DFT results

| crystal | symmetry | system | functional | result |
|---|---|---|---|---|
| Cu (copper) | Fm-3m, No. 225 | substitutional zirconium, supercell with 108 lattice sites | r²SCAN | partial charge on zirconium from Bader analysis 1.51 e; nearest Zr–Cu separation 2.63 Å; off-centre shift of zirconium relative to its lattice site 0.00 Å; number of nearest neighbors of the Zr atom 12; defect relaxation volume 11.6 Å³; isotropic part of the elastic dipole tensor 11.8 eV |
| HfZrO4 (HZO) | Pc, No. 7 | nitrogen on the oxygen site, polar orthorhombic phase, Hf and Zr in alternate (001) planes, charge -1, on the O site with 2 Hf at 2.12 to 2.24 Å and 2 Zr at 2.15 to 2.26 Å, atom: Zr with 6 O at 2.08 to 2.29 Å and 1 N at 2.10 Å, 2.1 Å from the defect | r²SCAN | Zr Bader charge q (ground state) 2.60 e; change in Zr Bader charge relative to the perfect crystal -0.07 e |